DFT results

According to DD-r2SCAN + one-dimensional multiphonon theory with HSE06 coupling, H at an interstitial site complexed with a Si-on-C antisite in 4H-SiC (C site with quasi-cubic stacking, spin magnetic moments of 0 μB in the +1 charge state and 1 μB in the 0 charge state, with the 0 state in a metastable atomic configuration) (remark: one charge is never the lowest (negative U); such values missed their lab check badly, and real capture can be far faster) has a direct multiphonon capture cross-section at 300 K (electron capture at charge +1) of 3.7e-15 cm².
At the HISS + one-dimensional multiphonon theory with HSE06 coupling level, an As dopant on an Al site in wurtzite AlN (P6_3mc, No. 186) (net magnetization 1 μB (q = +1), 0 μB (q = 0)) (remark: one charge is never the lowest (negative U); one vibration describes it poorly; depends on where the coupling is taken; such values missed their lab check badly, and real capture can be far faster) shows a direct multiphonon capture cross-section at 300 K (hole capture at charge 0) of 9.9e-22 cm².
According to DD-r2SCAN + one-dimensional multiphonon theory with HSE06 coupling, Fe on Ga's site next to a vacancy of Ga in wurtzite GaN (P63mc) (net spin 5 μB at charge -1 and 6 μB at charge -2) (remark: may be a broken-symmetry spin state; the spin is unsure; the carrier's state changes on the way, so the curve is extrapolated; from an extrapolated curve; such values missed their lab check badly, and real capture can be far faster) has a direct multiphonon capture cross-section at 300 K (electron capture at charge -1) of 6.1e-23 cm².
According to HISS + one-dimensional multiphonon theory with HSE06 coupling, a vacant Ga site complexed with a Ca dopant on a Ga site in monoclinic Ga2O3 (Ga sites: CN = 4 to O, d_avg = 1.84 Å, and CN = 6 to O, d_avg = 2.00 Å, M = 1 μB (q = +1), 2 μB (q = 0)) (remark: the same atoms are lower as another defect; the spin is unsure; may be a broken-symmetry spin state; the host also self-traps holes; such values missed their lab check badly, and real capture can be far faster) has a direct multiphonon capture cross-section at 300 K (hole capture at charge 0) of 8.1e-16 cm².
At the r2SCAN + one-dimensional multiphonon theory with HSE06 coupling level, As on Si's site next to interstitial N in diamond cubic Si (Fd-3m) (net spin 1 μB at charge +1 and 0 μB at charge 0) (remark: one charge is never the lowest (negative U); one charge would lose its carrier to a band; such values missed their lab check badly, and real capture can be far faster) shows a direct multiphonon capture cross-section at 300 K (hole capture at charge 0) of 2.9e-17 cm².
According to HISS + one-dimensional multiphonon theory with HSE06 coupling, Ga on P's site in zinc-blende GaP (F-43m) (net spin 2 μB at charge 0 and 1 μB at charge -1) (remark: the spin is unsure; the carrier changes its orbital on the way; from an extrapolated curve; other routes probably dominate; such values missed their lab check badly, and real capture can be far faster) has a direct multiphonon capture cross-section at 300 K (hole capture at charge -1) of 1e-19 cm².
According to DD-r2SCAN + one-dimensional multiphonon theory with HSE06 coupling, a Nb dopant on a Ga site in zinc-blende GaAs (F-43m, No. 216) (net magnetization 1 μB (q = +1), 2 μB (q = 0)) (remark: other routes probably dominate; such values missed their lab check badly, and real capture can be far faster) has a direct multiphonon capture cross-section at 300 K (hole capture at charge 0) of 2.4e-18 cm².
At the HSE06 + one-dimensional multiphonon theory level, Mo on In's site next to a vacancy of In in bixbyite In2O3 (Ia-3) (on the In site with 6 O neighbours at a mean 2.19 Å and the In site with 6 O neighbours at a mean 2.19 Å, net spin 1 μB at charge +3 and 0 μB at charge +2) (remark: one charge is never the lowest (negative U); a lower electronic state was found; other routes probably dominate; such values missed their lab check badly, and real capture can be far faster) shows a direct multiphonon capture cross-section at 300 K (electron capture at charge +3) of 2.4e-15 cm², a direct multiphonon capture cross-section at 150 K (electron capture at charge +3) of 5e-15 cm², a direct multiphonon capture cross-section at 450 K (electron capture at charge +3) of 1.5e-15 cm², a direct multiphonon capture coefficient at 300 K (electron capture at charge +3) of 5.9e-08 cm³/s and an activation energy of the capture cross-section near 300 K (electron capture at charge +3) of -0.03 eV.
According to HSE06 + one-dimensional multiphonon theory, H at an interstitial site complexed with a vacant N site in beta-Si3N4 (3-fold Si-coordinated N site, mean distance 1.73 Å, total magnetic moment 0 μB for q = +2 and 1 μB for q = +1) (remark: one charge is never the lowest (negative U); other routes probably dominate; depends on where the coupling is taken; such values missed their lab check badly, and real capture can be far faster) has a direct multiphonon capture cross-section at 300 K (hole capture at charge +1) of 2.8e-21 cm², a direct multiphonon capture cross-section at 150 K (hole capture at charge +1) of 1.3e-22 cm², a direct multiphonon capture cross-section at 450 K (hole capture at charge +1) of 1.4e-20 cm², a direct multiphonon capture coefficient at 300 K (hole capture at charge +1) of 3.3e-14 cm³/s and an activation energy of the capture cross-section near 300 K (hole capture at charge +1) of 0.11 eV.
According to HISS + one-dimensional multiphonon theory with HSE06 coupling, a Cl dopant on an O site in monoclinic ZrO2 (P2_1/c, No. 14) (3-fold Zr-coordinated O site, mean distance 2.09 Å, total magnetic moment 1 μB for q = +2 and 0 μB for q = +1) (remark: one charge is never the lowest (negative U); the host also self-traps holes; from an extrapolated curve; such values missed their lab check badly, and real capture can be far faster) has a direct multiphonon capture cross-section at 300 K (hole capture at charge +1) of 4.1e-17 cm².
At the DD-r2SCAN + one-dimensional multiphonon theory with HSE06 coupling level, a S dopant on an O site in ordered Hf0.5Zr0.5O2 (Pc, No. 7) (on the O sublattice with 2 Hf and 1 Zr neighbours, average bond length 2.11 Å, total magnetization 0 μB for q = +4 and 1 μB for q = +3, in a metastable structure at q = +4) (remark: it has rearranged away from the named sites; one charge is never the lowest (negative U); the host also self-traps holes; the repulsion is overstated; such values missed their lab check badly, and real capture can be far faster) shows a direct multiphonon capture cross-section at 300 K (hole capture at charge +3) of 1.9e-19 cm².
At the HISS + one-dimensional multiphonon theory with HSE06 coupling level, a Si dopant on an Al site in sapphire (Al2O3) (total magnetic moment 1 μB for q = 0 and 0 μB for q = -1, metastable configuration at q = 0) (remark: it has rearranged away from the named sites; one charge is never the lowest (negative U); such values missed their lab check badly, and real capture can be far faster) shows a direct multiphonon capture cross-section at 300 K (electron capture at charge 0) of 3.5e-14 cm².
At the HISS + one-dimensional multiphonon theory with HSE06 coupling level, Co on Zn's site in wurtzite ZnO (P63mc) (net spin 4 μB at charge +1 and 3 μB at charge 0) (remark: other routes probably dominate; depends on where the coupling is taken; such values missed their lab check badly, and real capture can be far faster) shows a direct multiphonon capture cross-section at 300 K (electron capture at charge +1) of 1.3e-20 cm².
According to HISS + one-dimensional multiphonon theory with HSE06 coupling, a C dopant on a La site in hexagonal La2O3 (net magnetization 1 μB (q = +2), 0 μB (q = +1)) (remark: the same atoms are lower as another defect; the host also self-traps holes; such values missed their lab check badly, and real capture can be far faster) has a direct multiphonon capture cross-section at 300 K (hole capture at charge +1) of 1.6e-16 cm².
At the HISS + one-dimensional multiphonon theory with HSE06 coupling level, a N dopant on an O site complexed with a Li dopant on a Zn site in InGaZnO4 (P2/m, No. 10) (cations ordered, O site, first shell of 2 Ga + 2 Zn with mean distance 2.03 Å, m_tot = 1 μB at q = +3 and 2 μB at q = +2, metastable (not lowest-energy) state at q = +3) (remark: it has rearranged away from the named sites; one charge is never the lowest (negative U); the repulsion is overstated; such values missed their lab check badly, and real capture can be far faster) shows a direct multiphonon capture cross-section at 300 K (hole capture at charge +2) of 1e-24 cm².
At the r2SCAN + one-dimensional multiphonon theory with HSE06 coupling level, B on N's site in BN (F-43m) (net spin 1 μB at charge -1 and 0 μB at charge -2) (remark: the carrier changes its orbital on the way; such values missed their lab check badly, and real capture can be far faster) shows a direct multiphonon capture cross-section at 300 K (electron capture at charge -1) of 6e-21 cm².